Computed values

Task: estimate the r2SCAN result for rhombohedral strontium magnesium vanadium oxide SrMg2V2O8 [R3m].
Answer: volume 12.5 Å³ per atom

Task: estimate the r2SCAN result for rhombohedral ZrHf2SiC4 [R3m].
Answer: formation energy -0.58 eV per atom

Task: estimate the PBEsol result for trigonal sodium scandium tungsten oxide NaScW2O8 [P-3m1].
Answer: static dielectric constant 9.9

Task: estimate the PBEsol result for AgSbTe2 [Amm2].
Answer: bulk modulus 61 GPa
When AgSbTe2 (Fm-3m) is measured, the bulk modulus is 45 GPa.

Task: estimate the r2SCAN+SOC result for rhombohedral intermetallic HfZn3Ga3 [R-3m] (-0.5% biaxial strain in the (0001) plane).
Answer: volume 17.5 Å³ per atom

Task: estimate the HSE06 result for GaBN2 [P-4m2] (+2% uniaxial strain along [110]) (remark: doubtful: the result may have an error that comes from the set-up or the analysis).
Answer: hole mass (harmonic mean over directions) 0.546 m_e

Task: estimate the r2SCAN result for triclinic Cu2AlGaSSe3 [P1].
Answer: formation energy -0.71 eV per atom

Task: estimate the PBEsol result for tetragonal intermetallic Cr5Ir [P4/mmm] (at 4 GPa).
Answer: lattice constant a 2.803 Å, lattice constant c 8.792 Å, density 10.87 g/cm³, mean distance to the nearest neighbour 2.427 Å, shortest distance from Cr to its first shell of neighbours 2.386 Å and longest distance from Cr to its first shell of neighbours 2.803 Å

Task: estimate the r2SCAN result for In6AlP5Sb2 [R3m] (+2.4% biaxial strain in the (0001) plane, other dimensions held).
Answer: mean distance to the nearest neighbour 2.605 Å, shortest distance from Sb to its first shell of neighbours 2.678 Å and longest distance from Sb to its first shell of neighbours 2.854 Å

Task: estimate the HSE06 result for Ni2InSn [Ama2] (at 4 GPa).
Answer: calculated band gap 0.00 eV

Q: What does HISS+SOC give for C54 TiGe2 [Fddd] (+2% uniaxial strain along [100])?
A: The calculated band gap is 0.00 eV.
Experiment gives unstrained TiGe2 (Fddd) a band gap of 0 eV (metallic, no gap).

Task: estimate the r2SCAN result for a 2D sheet of ZrSnS2Se2 (+1% biaxial strain in its plane).
Answer: energy relative to the unstrained cell 1.884 meV/atom and mean in-plane stress, positive in tension 0.782 N/m

Task: estimate the HSE06+D3 result for C26H10F2N4S2 [P-1] (at 2 GPa).
Answer: calculated band gap 0.91 eV

Q: What does LDA give for tetragonal lanthanum manganese titanium silicide LaMnTiSi2 [I-4m2]?
A: The net magnetic moment is 0.24 μB per atom.

Task: estimate the SCC-DFTB+LJ (tight binding) result for C20H8S2 [P21/c] (at 4.5 GPa).
Answer: mean electron effective mass 5.06 electron masses

Q: What does HSE06 give for cubic intermetallic ScHfGa4 [F-43m] (on the lattice of ScHfAl4)?
A: The calculated band gap is 0.00 eV.